{"compound": "m-hafnium oxide", "system": "interstitial H atom next to an O vacancy defect, charge -2, spin 1/2, on the O site with 4 Hf at a mean 2.20 Å, about C1 symmetry, nucleus: Hf with 1 H at 2.05 Å and 6 O at 2.06 to 2.28 Å, 3.22 Å from the atom with the most spin", "method": "HSE06", "remark": "hardly checked against measurements for such a metal; the orbital term is left out, and may be large; the isotropic part lacks core polarization", "principal ¹⁷⁷Hf hyperfine value (smallest in size) [MHz]": 8.96, "principal ¹⁷⁷Hf hyperfine value (middle in size) [MHz]": 16.3, "principal ¹⁷⁷Hf hyperfine value (largest in size) [MHz]": 23.7}